DFT results

[transition-state theory with Eckart tunneling on ωB97M-V//ωB97X-D3(BJ)] reaction of ZrCl4 with HBr to form ZrBrCl3 and HCl in the gas phase (remark: this method missed its lab check on rates): high-pressure-limit log₁₀(reaction efficiency per collision) at 100 °C = -7.4, high-pressure-limit log₁₀(reaction efficiency per collision) at 200 °C = -6.5, high-pressure-limit log₁₀(reaction efficiency per collision) at 300 °C = -5.9, high-pressure-limit log₁₀(reaction efficiency per collision) at 400 °C = -5.5
[transition-state theory with Eckart tunneling on ωB97M-V//ωB97X-D3(BJ)] gas-phase abstraction Ru(cod)(CO)3 + Cl → Ru(cyclo[CH2CH2CHCHCH2CHCHCH])(CO)3 + HCl, cod: 1,5-cyclooctadiene (remark: not checked against measurements; in ωB97M-V at 300 °C it's limited by collisions, so only an upper bound; overstated, as the saddle lies below the reactants): high-pressure-limit log₁₀(reaction efficiency per collision) at 100 °C = 0.0, high-pressure-limit log₁₀(reaction efficiency per collision) at 200 °C = 0.0, high-pressure-limit log₁₀(reaction efficiency per collision) at 300 °C = 0.0, high-pressure-limit log₁₀(reaction efficiency per collision) at 400 °C = 0.0
[transition-state theory with Eckart tunneling on ωB97M-V//ωB97X-D3(BJ)] the gas-phase ligand exchange Ti(C2H5)Cl3 + Zn(C2H5)2 → Ti(C2H5)2Cl2 + Zn(C2H5)Cl (remark: not checked against measurements; a lower saddle may exist; overstated, as the saddle lies below the reactants): high-pressure-limit log₁₀(reaction efficiency per collision) at 100 °C = -8.0, high-pressure-limit log₁₀(reaction efficiency per collision) at 200 °C = -7.9, high-pressure-limit log₁₀(reaction efficiency per collision) at 300 °C = -7.8, high-pressure-limit log₁₀(reaction efficiency per collision) at 400 °C = -7.7
[transition-state theory with Eckart tunneling on ωB97M-V//ωB97X-D3(BJ)] gas-phase protolysis Pt(CH3)3Cp + HI → Pt(CH3)2CpI + CH4 (remark: this method missed its lab check on rates): high-pressure-limit log₁₀(reaction efficiency per collision) at 100 °C = -18.2, high-pressure-limit log₁₀(reaction efficiency per collision) at 200 °C = -15.4, high-pressure-limit log₁₀(reaction efficiency per collision) at 300 °C = -13.6, high-pressure-limit log₁₀(reaction efficiency per collision) at 400 °C = -12.2
[transition-state theory with Eckart tunneling on ωB97M-V//ωB97X-D3(BJ)] gas-phase oxygen transfer Cu(hfac) + N2O → CuO(hfac) + N2, hfac: hexafluoroacetylacetonate (remark: this method missed its lab check on rates; spin-contaminated; part of the path wasn't followed, so the barrier may be higher; needs a change of spin, so may be far slower; a far lower saddle may exist): log10 of the per-collision reaction probability for the singlet pathway at 100 °C in the high-pressure limit = -16.8, log10 of the per-collision reaction probability for the singlet pathway at 200 °C in the high-pressure limit = -14.0, log10 of the per-collision reaction probability for the singlet pathway at 300 °C in the high-pressure limit = -12.2, log10 of the per-collision reaction probability for the singlet pathway at 400 °C in the high-pressure limit = -10.9
[transition-state theory with Eckart tunneling on ωB97M-V//ωB97X-D3(BJ)] the gas-phase abstraction TiCpCl3 + SiCl3 → TiCpCl2 + SiCl4 (remark: not checked against measurements; overstated, as the saddle lies below the reactants): high-pressure-limit log₁₀(reaction efficiency per collision) at 100 °C = -5.0, high-pressure-limit log₁₀(reaction efficiency per collision) at 200 °C = -5.4, high-pressure-limit log₁₀(reaction efficiency per collision) at 300 °C = -5.8, high-pressure-limit log₁₀(reaction efficiency per collision) at 400 °C = -6.0
[transition-state theory with Eckart tunneling on ωB97M-V//ωB97X-D3(BJ)] SiCl(CH2)(CH3)2 + CHF3 abstraction channel of the gas-phase SiCl(CH3)3 + CF3 reaction: high-pressure-limit log₁₀(reaction efficiency per collision) at 100 °C = -8.6, high-pressure-limit log₁₀(reaction efficiency per collision) at 200 °C = -7.9, high-pressure-limit log₁₀(reaction efficiency per collision) at 300 °C = -7.4, high-pressure-limit log₁₀(reaction efficiency per collision) at 400 °C = -7.0
[transition-state theory with Eckart tunneling on ωB97M-V//ωB97X-D3(BJ)] formation of IrH(CH3O)Cl(CO)3 from IrCl(CO)3 and CH3OH by gas-phase oxidative addition (remark: this method missed its lab check on rates; may be far slower at low pressure): high-pressure-limit log₁₀(reaction efficiency per collision) at 100 °C = -27.4, high-pressure-limit log₁₀(reaction efficiency per collision) at 200 °C = -22.8, high-pressure-limit log₁₀(reaction efficiency per collision) at 300 °C = -19.6, high-pressure-limit log₁₀(reaction efficiency per collision) at 400 °C = -17.4
[transition-state theory with Eckart tunneling on ωB97M-V//ωB97X-D3(BJ)] reaction of Nb(OH)2F3 with H2O to form Nb(OH)3F2 and HF in the gas phase (remark: this method missed its lab check on rates; a lower saddle may exist): high-pressure-limit log₁₀(reaction efficiency per collision) at 100 °C = -6.2, high-pressure-limit log₁₀(reaction efficiency per collision) at 200 °C = -5.8, high-pressure-limit log₁₀(reaction efficiency per collision) at 300 °C = -5.5, high-pressure-limit log₁₀(reaction efficiency per collision) at 400 °C = -5.3
[transition-state theory with Eckart tunneling on ωB97M-V//ωB97X-D3(BJ)] the gas-phase protolysis HfH(CH3O)3 + H2 → HfH2(CH3O)2 + CH3OH (remark: this method missed its lab check on rates): high-pressure-limit log₁₀(reaction efficiency per collision) at 100 °C = -22.4, high-pressure-limit log₁₀(reaction efficiency per collision) at 200 °C = -18.1, high-pressure-limit log₁₀(reaction efficiency per collision) at 300 °C = -15.5, high-pressure-limit log₁₀(reaction efficiency per collision) at 400 °C = -13.6
[transition-state theory with Eckart tunneling on ωB97M-V//ωB97X-D3(BJ)] bimolecular gas-phase exchange RuF5 + GeH4 → RuHF4 + GeH3F (remark: not checked against measurements; overstated, as the saddle lies below the reactants): high-pressure-limit log₁₀(reaction efficiency per collision) at 100 °C = 0.0, high-pressure-limit log₁₀(reaction efficiency per collision) at 200 °C = -0.1, high-pressure-limit log₁₀(reaction efficiency per collision) at 300 °C = -0.3, high-pressure-limit log₁₀(reaction efficiency per collision) at 400 °C = -0.6
[transition-state theory with Eckart tunneling on ωB97M-V//ωB97X-D3(BJ)] gas-phase abstraction TaH3Cp2 + NH2 → TaH2Cp2 + NH3 (remark: not checked against measurements; overstated, as the saddle lies below the reactants; strong spin-orbit coupling is left out): high-pressure-limit log₁₀(reaction efficiency per collision) at 100 °C = -2.4, high-pressure-limit log₁₀(reaction efficiency per collision) at 200 °C = -2.6, high-pressure-limit log₁₀(reaction efficiency per collision) at 300 °C = -2.8, high-pressure-limit log₁₀(reaction efficiency per collision) at 400 °C = -2.8
[transition-state theory with Eckart tunneling on ωB97M-V//ωB97X-D3(BJ)] the gas-phase protolysis ReF6 + HCl → ReClF5 + HF (remark: this method missed its lab check on rates; strong spin-orbit coupling is left out): high-pressure-limit log₁₀(reaction efficiency per collision) at 100 °C = -17.8, high-pressure-limit log₁₀(reaction efficiency per collision) at 200 °C = -14.9, high-pressure-limit log₁₀(reaction efficiency per collision) at 300 °C = -13.0, high-pressure-limit log₁₀(reaction efficiency per collision) at 400 °C = -11.6
[transition-state theory with Eckart tunneling on ωB97M-V//ωB97X-D3(BJ)] bimolecular gas-phase exchange Al(CH3)2Cl + SiH2I2 → Al(CH3)2I + SiH2ClI (remark: not checked against measurements): high-pressure-limit log₁₀(reaction efficiency per collision) at 100 °C = -12.5, high-pressure-limit log₁₀(reaction efficiency per collision) at 200 °C = -11.1, high-pressure-limit log₁₀(reaction efficiency per collision) at 300 °C = -10.1, high-pressure-limit log₁₀(reaction efficiency per collision) at 400 °C = -9.5
[transition-state theory with Eckart tunneling on ωB97M-V//ωB97X-D3(BJ) (ωB97X-V for some structures)] ReCl5 + (CH3)3CNH2 → Re((CH3)3CNH)Cl4 + HCl (protonolysis, gas phase) (remark: this method missed its lab check on rates; strong spin-orbit coupling is left out): high-pressure-limit log₁₀(reaction efficiency per collision) at 100 °C = -6.2, high-pressure-limit log₁₀(reaction efficiency per collision) at 200 °C = -6.2, high-pressure-limit log₁₀(reaction efficiency per collision) at 300 °C = -6.1, high-pressure-limit log₁₀(reaction efficiency per collision) at 400 °C = -6.0
[transition-state theory with Eckart tunneling on ωB97M-V//ωB97X-D3(BJ)] the gas-phase ligand exchange MoCp2Cl2 + BH3 → MoHCp2Cl + BH2Cl (remark: not checked against measurements): high-pressure-limit log₁₀(reaction efficiency per collision) at 100 °C = -11.3, high-pressure-limit log₁₀(reaction efficiency per collision) at 200 °C = -10.0, high-pressure-limit log₁₀(reaction efficiency per collision) at 300 °C = -9.1, high-pressure-limit log₁₀(reaction efficiency per collision) at 400 °C = -8.4
[transition-state theory with Eckart tunneling on ωB97M-V//ωB97X-D3(BJ)] bimolecular gas-phase exchange WH3Cl2 + SiH4 → WH4Cl + SiH3Cl (remark: not checked against measurements; strong spin-orbit coupling is left out): high-pressure-limit log₁₀(reaction efficiency per collision) at 100 °C = -13.8, high-pressure-limit log₁₀(reaction efficiency per collision) at 200 °C = -11.7, high-pressure-limit log₁₀(reaction efficiency per collision) at 300 °C = -10.4, high-pressure-limit log₁₀(reaction efficiency per collision) at 400 °C = -9.4
[transition-state theory with Eckart tunneling on ωB97M-V//ωB97X-D3(BJ)] gas-phase addition of CH4 to iridium mono(acetylacetonate) affording IrH(acac)(CH3), acac: acetylacetonate (remark: this method missed its lab check on rates; in ωB97M-V at 300 °C it's limited by collisions, so only an upper bound; overstated, as the saddle lies below the reactants; may be far slower at low pressure): high-pressure-limit log₁₀(reaction efficiency per collision) at 100 °C = 0.0, high-pressure-limit log₁₀(reaction efficiency per collision) at 200 °C = 0.0, high-pressure-limit log₁₀(reaction efficiency per collision) at 300 °C = 0.0, high-pressure-limit log₁₀(reaction efficiency per collision) at 400 °C = 0.0
[transition-state theory with Eckart tunneling on ωB97M-V//ωB97X-D3(BJ)] reaction of Sn(OH)3Cl with H2O to form Sn(OH)4 and HCl in the gas phase (remark: this method missed its lab check on rates): high-pressure-limit log₁₀(reaction efficiency per collision) at 100 °C = -10.7, high-pressure-limit log₁₀(reaction efficiency per collision) at 200 °C = -9.6, high-pressure-limit log₁₀(reaction efficiency per collision) at 300 °C = -8.8, high-pressure-limit log₁₀(reaction efficiency per collision) at 400 °C = -8.2
[transition-state theory with Eckart tunneling on ωB97M-V//ωB97X-D3(BJ)] VOCl3 + SiH2Cl2 → VO(SiHCl2)Cl2 + HCl (silylation, gas phase) (remark: not checked against measurements): high-pressure-limit log₁₀(reaction efficiency per collision) at 100 °C = -27.0, high-pressure-limit log₁₀(reaction efficiency per collision) at 200 °C = -22.4, high-pressure-limit log₁₀(reaction efficiency per collision) at 300 °C = -19.3, high-pressure-limit log₁₀(reaction efficiency per collision) at 400 °C = -17.2
[transition-state theory with Eckart tunneling on ωB97M-V//ωB97X-D3(BJ)] the gas-phase abstraction Ti(CH3)Cl3 + OH → Ti(CH2)Cl3 + H2O (remark: not checked against measurements): high-pressure-limit log₁₀(reaction efficiency per collision) at 100 °C = -3.9, high-pressure-limit log₁₀(reaction efficiency per collision) at 200 °C = -3.8, high-pressure-limit log₁₀(reaction efficiency per collision) at 300 °C = -3.6, high-pressure-limit log₁₀(reaction efficiency per collision) at 400 °C = -3.5
[transition-state theory with Eckart tunneling on ωB97M-V//ωB97X-D3(BJ)] gas-phase protolysis MoCp2Cl2 + CH3OH → Mo(CH3O)CpCl2 + CpH (remark: this method missed its lab check on rates; needs a change of spin, so may be far slower; another path, which needs no crossing of spins, may set the rate): common logarithm of the high-pressure-limit reaction probability per collision at 100 °C on the triplet potential energy surface = -19.1, common logarithm of the high-pressure-limit reaction probability per collision at 200 °C on the triplet potential energy surface = -16.2, common logarithm of the high-pressure-limit reaction probability per collision at 300 °C on the triplet potential energy surface = -14.2, common logarithm of the high-pressure-limit reaction probability per collision at 400 °C on the triplet potential energy surface = -12.8
[transition-state theory with Eckart tunneling on ωB97M-V//ωB97X-D3(BJ)] gas-phase protolysis W((CH3)3CN)2(N(CH3)2)2 + HCOOH → W((CH3)3CN)2(N(CH3)2)(HCOO) + HN(CH3)2 (remark: this method missed its lab check on rates; a lower saddle may exist; overstated, as the saddle lies below the reactants): high-pressure-limit log₁₀(reaction efficiency per collision) at 100 °C = -2.1, high-pressure-limit log₁₀(reaction efficiency per collision) at 200 °C = -3.0, high-pressure-limit log₁₀(reaction efficiency per collision) at 300 °C = -3.6, high-pressure-limit log₁₀(reaction efficiency per collision) at 400 °C = -4.0
[transition-state theory with Eckart tunneling on ωB97M-V//ωB97X-D3(BJ)] gas-phase abstraction Rh(EtCp)(CO)2 + Cl → Rh(cyclo[C(CH2CH2)CHCHCHCH])(CO)2 + HCl (remark: not checked against measurements; the pair may be trapped as a complex): high-pressure-limit log₁₀(reaction efficiency per collision) at 100 °C = -1.4, high-pressure-limit log₁₀(reaction efficiency per collision) at 200 °C = -1.7, high-pressure-limit log₁₀(reaction efficiency per collision) at 300 °C = -1.9, high-pressure-limit log₁₀(reaction efficiency per collision) at 400 °C = -2.0
[transition-state theory with Eckart tunneling on ωB97M-V//ωB97X-D3(BJ)] gas-phase reaction CoCp2 + SiCl(OSiH3)3 → CoCpCl + Si(OSiH3)3(cyclo[CHCHCHCHCH]), second reactant: a molecular model of a chloride; surface modeled: silica (remark: not checked against measurements; needs a change of spin, so may be far slower; another path, which needs no crossing of spins, may set the rate): decadic logarithm of the per-collision reaction probability at 100 °C, quartet pathway, high-pressure limit = -24.4, decadic logarithm of the per-collision reaction probability at 200 °C, quartet pathway, high-pressure limit = -20.7, decadic logarithm of the per-collision reaction probability at 300 °C, quartet pathway, high-pressure limit = -18.2, decadic logarithm of the per-collision reaction probability at 400 °C, quartet pathway, high-pressure limit = -16.4
[transition-state theory with Eckart tunneling on ωB97M-V//ωB97X-D3(BJ)] reaction of GeCl4 with (CH3)3CNH2 to form GeCl3NHC(CH3)3 and HCl in the gas phase (remark: this method missed its lab check on rates): high-pressure-limit log₁₀(reaction efficiency per collision) at 100 °C = -11.8, high-pressure-limit log₁₀(reaction efficiency per collision) at 200 °C = -10.6, high-pressure-limit log₁₀(reaction efficiency per collision) at 300 °C = -9.8, high-pressure-limit log₁₀(reaction efficiency per collision) at 400 °C = -9.2
[transition-state theory with Eckart tunneling on ωB97M-V//ωB97X-D3(BJ)] bimolecular gas-phase exchange Al(CH3)2Cl + SiCl(CH3)3 → Al(CH3)Cl2 + Si(CH3)4 (remark: not checked against measurements): high-pressure-limit log₁₀(reaction efficiency per collision) at 100 °C = -18.1, high-pressure-limit log₁₀(reaction efficiency per collision) at 200 °C = -15.6, high-pressure-limit log₁₀(reaction efficiency per collision) at 300 °C = -14.0, high-pressure-limit log₁₀(reaction efficiency per collision) at 400 °C = -12.8
[transition-state theory with Eckart tunneling on ωB97M-V//ωB97X-D3(BJ)] bimolecular gas-phase exchange RhHCl2 + SiH4 → RhH2Cl + SiH3Cl (remark: not checked against measurements; the pair may lose H2 instead; needs a change of spin, so may be far slower; a path in another spin may be far faster): common logarithm of the high-pressure-limit reaction probability per collision at 100 °C on the triplet potential energy surface = -14.1, common logarithm of the high-pressure-limit reaction probability per collision at 200 °C on the triplet potential energy surface = -12.1, common logarithm of the high-pressure-limit reaction probability per collision at 300 °C on the triplet potential energy surface = -10.7, common logarithm of the high-pressure-limit reaction probability per collision at 400 °C on the triplet potential energy surface = -9.7
[transition-state theory with Eckart tunneling on ωB97M-V//ωB97X-D3(BJ)] gas-phase protolysis NiCp2 + CH3SH → Ni(CH3S)Cp + CpH (remark: this method missed its lab check on rates): high-pressure-limit log₁₀(reaction efficiency per collision) at 100 °C = -15.0, high-pressure-limit log₁₀(reaction efficiency per collision) at 200 °C = -12.8, high-pressure-limit log₁₀(reaction efficiency per collision) at 300 °C = -11.3, high-pressure-limit log₁₀(reaction efficiency per collision) at 400 °C = -10.2
[transition-state theory with Eckart tunneling on ωB97M-V//ωB97X-D3(BJ)] gas-phase protolysis Ni(Me-amd)2 + HCOOH → Ni(Me-amd)(HCOO) + HMe-amd, HMe-amd: N,N'-dimethylacetamidine, Me-amd: N,N'-dimethylacetamidinate (remark: this method missed its lab check on rates; spin-contaminated; overstated, as the saddle lies below the reactants): high-pressure-limit log₁₀(reaction efficiency per collision) at 100 °C = -0.6, high-pressure-limit log₁₀(reaction efficiency per collision) at 200 °C = -1.6, high-pressure-limit log₁₀(reaction efficiency per collision) at 300 °C = -2.3, high-pressure-limit log₁₀(reaction efficiency per collision) at 400 °C = -2.7
[transition-state theory with Eckart tunneling on ωB97M-V//ωB97X-D3(BJ) (ωB97X-V for some structures)] gas-phase reaction MoOCl4 + Si(CH3)(OSiH3)3 → Mo(OSi(OSiH3)3)(CH3)Cl4, second reactant: a molecular model of a methyl; surface modeled: a low-k organosilicate (remark: not checked against measurements; a lower saddle may exist): high-pressure-limit log₁₀(reaction efficiency per collision) at 100 °C = -36.0, high-pressure-limit log₁₀(reaction efficiency per collision) at 200 °C = -29.8, high-pressure-limit log₁₀(reaction efficiency per collision) at 300 °C = -25.8, high-pressure-limit log₁₀(reaction efficiency per collision) at 400 °C = -22.9
[transition-state theory with Eckart tunneling on ωB97M-V//ωB97X-D3(BJ)] gas-phase ligand exchange Hf(N(CH3)2)3Cp + Si2H6 → HfH(N(CH3)2)2Cp + CH3N(CH3)SiH2SiH3 (remark: not checked against measurements): high-pressure-limit log₁₀(reaction efficiency per collision) at 100 °C = -10.8, high-pressure-limit log₁₀(reaction efficiency per collision) at 200 °C = -10.0, high-pressure-limit log₁₀(reaction efficiency per collision) at 300 °C = -9.4, high-pressure-limit log₁₀(reaction efficiency per collision) at 400 °C = -9.0